DFT results

F-43m AlAs with [Cd_Al] = 1.4×10²¹ cm⁻³ (6.25% of Al sites), periodic array of neutral dopants, at the undoped r2SCAN lattice, no spin-orbit coupling / DFT-r2SCAN (remark: the same calculation in HSE06 missed its lab check) / optical effective mass (undoped host with as many holes in rigid bands): 0.578 m_e / unscreened plasma energy (undoped host with as many holes in rigid bands): 1.80 eV